We ran HSE06 hybrid DFT on a vacant O site paired with a Ca-on-Zr substitution (VO–CaZr) in monoclinic ZrO2 in P21/c, No. 14 (charge -1, spin 1/2, on the O site with 3 Zr at a mean 2.09 Å, about C1 symmetry, nucleus: Ca with 6 O at 2.19 to 2.36 Å, part of the defect, 4.06 Å from the atom with the most spin) (remark: the isotropic part lacks core polarization) and found that its principal ⁴³Ca hyperfine value (smallest in size) is -13.7 MHz, its principal ⁴³Ca hyperfine value (middle in size) is -14.0 MHz and its principal ⁴³Ca hyperfine value (largest in size) is -19.3 MHz.